Compound, Case, Functional, Remark, QCC C_Q for In-115 [MHz]
low-density amorphous structure of InGaZnO4 at 5.53 grams per cubic centimetre, "In atom (bonded to 5 O at 2.06 to 2.41 Å), non-defective cell, melt-quench realization 7", HSE06 on r2SCAN geometries, "such values missed their lab check, which had only other elements; a learned potential made the glass", 138